Calculated properties

Mo2Ta2S7Te [P3m1, no. 156], [1-100] axis strained uniaxially by +0.5% | r²SCAN+D3(BJ) | unit-cell edge length a: 3.302 Å | lattice parameter c: 24.97 Å | ρ_calc: 6.401 g/cm^3 | mean nearest-neighbour distance: 2.463 Å | shortest Mo nearest-neighbour distance: 2.405 Å | maximum first-shell bond length around molybdenum: 2.705 Å
Na2Zn2GeSn [P-6m2] | PBEsol | electronic density of states near the Fermi level (within about 0.2 eV): 0.299 states/eV per atom
ZnCdMgSe3 [P63mc, no. 186] | HSE06 | computed band gap Eg: 2.1 eV
InScY6N8 [P2/m, no. 10], [100] axis strained uniaxially by +0.8% | PBEsol | computed direct band gap: 0.396 eV
Al6CuRu2 [C2/m, no. 12], Immm atomic arrangement | r2SCAN | electronic density of states near the Fermi level (within about 0.4 eV): 0.454 states/eV per atom
TiH4 [C2/c, no. 15], at 2 GPa | r²SCAN+D3(BJ) | ρ_calc: 2.761 g/cm^3 | mean nearest-neighbour distance: 1.799 Å | mean bond length between the Ti site and its 4 nearest neighbours: 1.786 Å
Ir4MnGe6 [I-42m, no. 121] | GAM (remark: not the ground state) | electronic density of states near the Fermi level (within about 0.4 eV): 0.232 states/eV per atom | near-EF spin polarization: -16.68 % | largest local spin magnetic moment μ_spin: 4.379 Bohr magnetons
CuBa2LiO4 [P4/mmm, no. 123] | N12 | B0: 89 GPa
C12H30I4N2 [C2/m, no. 12], at 6 GPa | HSE06 (remark: doubtful) | directionally averaged hole effective mass (harmonic mean): 2.022 m0
BiGaPt2Zr2 [I-42d, no. 122], under biaxial strain of -1% in the (110) plane | PBEsol | electron band mass: 0.82 m0
In3B4N6As [R3m, no. 160] | r2SCAN | cell volume per atom: 11 Å^3/atom
ScTe2 [Immm, no. 71], [010] axis strained uniaxially by +1.5% | HSE06 | computed band gap Eg: 0.0 eV
Ni14CoMn [Amm2, no. 38] | r2SCAN | unit-cell edge length a: 8.096 Å | lattice parameter b: 4.944 Å | lattice parameter c: 8.569 Å | ρ_calc: 9.059 g/cm^3 | mean nearest-neighbour distance: 2.457 Å | shortest Co nearest-neighbour distance: 2.440 Å
RbKCu2C4 [P-4m2], at 4 GPa | PBEsol | computed direct band gap: 1.411 eV
Hf3NbO8 [Cmmm], +4.5% uniaxial strain along [010] | r2SCAN (remark: doubtful) | strain energy Es: 31.22 meV per atom
SnV3O8 [P2, no. 3], under biaxial strain of +1.5% in the (100) plane | MACE-MPA-0 (machine-learned potential) | strain energy Es: 3.633 meV per atom | mean in-plane normal stress in the tension-positive convention: 3.580 GPa
CdGeGa2O5 [P3m1, no. 156] | rev-vdW-DF2 | cell volume per atom: 12 Å^3/atom
TbPdAl5 [P4/mmm] | r2SCAN | computed band gap Eg: 0.0 eV
C16H6Cl2N4 [P21/c] | mBEEF | computed direct band gap: 1.842 eV
AlRh2Fe [P4/mmm, no. 123], parallel spin configuration | LDA | cell volume per atom: 13 Å^3/atom
Al3Cu5Ag4 [P3m1, no. 156] | r2SCAN | formation energy per atom: 0.0 eV atom⁻¹
CrAu3 [Pm-3m], +2% biaxial strain in the (001) plane | PBEsol | net magnetization: 1.1 μ_B/atom
Sn2Co3Cr2 [R3m, no. 160], under biaxial strain of -1% in the (0001) plane | PBEsol+DMFT | largest local d moment surviving at long times in the paramagnet: 3.282 Bohr magnetons | largest instantaneous d-shell magnetic moment: 3.588 Bohr magnetons
Y2AsSb [P3m1, no. 156], at 3 GPa | N12-SX | electronic density of states near the Fermi level (within about 0.2 eV): 0.123 states/eV per atom
ZnHgMg3S5 [R3m, no. 160], in the Cd3HgZnS5 lattice | r2SCAN | computed band gap Eg: 1.5 eV
Ni4PtRu2Mn [P4/mmm, no. 123] | MACE-MPA-0 (machine-learned potential) | cell volume per atom: 13 Å^3/atom
MgBaO2 [P4/mmm, no. 123] | LDA | modulus of rigidity (Hill average): 51.66 GPa | Young's modulus (Voigt–Reuss–Hill average): 132.5 GPa | single-crystal elastic constant C11: 160.0 GPa | single-crystal elastic constant C12: 80.04 GPa | single-crystal elastic constant C13: 59.77 GPa | single-crystal elastic constant C33: 194.1 GPa
Ir6InAl [P4/mmm] | MACE-MPA-0 (machine-learned potential) | modulus of rigidity (Hill average): 103.9 GPa | Young's modulus (Voigt–Reuss–Hill average): 275.6 GPa | single-crystal elastic constant C11: 358.1 GPa | single-crystal elastic constant C12: 222.2 GPa | single-crystal elastic constant C13: 218.9 GPa | single-crystal elastic constant C33: 352.4 GPa
fcc nickel | LDA | net magnetization: 0.6 μ_B/atom; vs observed: saturation moment per atom = 0.606 μB (fcc, 0 K)
PdNiSi2 [P4mm, no. 99] | LDA | cell volume per atom: 12 Å^3/atom
Sb2Ga2SSe5 [Cm, no. 8], uniaxial ε_[001] = +1.5%, ε⊥ = 0 | SCAN+rVV10 | computed direct band gap: 0.822 eV
Ga2InTeSe2, 2D sheet, uniaxial ΔL/L0 = +3% along the in-plane direction orthogonal to a shortest lattice vector | SCAN | electron band mass: 0.17 m0